crystal  case  functional  remark  log10 of the reactive sticking coefficient at 300 °C, neglecting site blocking by the layer
reaction Mo((CH3)3CN)2(N(CH3)2)2* → Mo((CH3)3CN)(N(CH3)2)2* + (CH3)3CN* on Mo(110) precovered with 9.1 NH per nm²  lateral cell area: 1.75 nm²  harmonic transition-state theory on rev-vdW-DF2  this method missed its lab check on clean surfaces' barriers; the layer rearranges into a higher form than its reference, and a lower one may exist; may be too fast, as any rise to the separated fragments isn't counted  -17.0